Calculated properties

glassy Ta0.77Y0.23O2.27 / r²SCAN+rVV10 (remark: a learned potential made the glass) / mass density ρm 7.459 g/cc / tensile modulus 95.359 GPa / average coordination number of the cations 5.978 / mean bond distance 2.061 Å / energy of formation -3.222 eV per atom
glassy Ge0.46Si0.17Se0.37 / r²SCAN+rVV10 (remark: a learned potential made the glass) / dens. 4.42 g/cc
glassy Si0.78La0.22O1.89 / r²SCAN+rVV10 (remark: a learned potential made the glass) / dens. 3.32 g/cc
amorphous Ge72Si15Bi13 oxide / r²SCAN+rVV10 (remark: a learned potential made the glass; the cells have voids) / dens. 4.04 g/cc
glassy Ge0.1Sb0.22Se0.68 / a learned potential / ρ_mass 4.743 g/cc / number of atoms per unit volume 32.552 atoms/nm³
glassy Ge0.31Sb0.37Te0.27Se0.05 / r²SCAN+rVV10 (remark: a learned potential made the glass) / mass density ρm 5.708 g/cc / tensile modulus 31.478 GPa / mean coordination number 3.087 / mean bond distance 2.729 Å / energy of formation 0.076 eV per atom
glassy Si0.15Sb0.3Se0.55 / r²SCAN+rVV10 (remark: a learned potential made the glass) / mass density ρm 4.502 g/cc / tensile modulus 18.694 GPa / mean coordination number 2.653 / mean bond distance 2.524 Å / energy of formation -0.238 eV per atom
glassy Ge0.07Te0.08S0.85 / r²SCAN+rVV10 (remark: a learned potential made the glass) / mass density ρm 2.526 g/cc / tensile modulus 10.453 GPa / mean coordination number 2.163 / mean bond distance 2.174 Å / energy of formation 0.025 eV per atom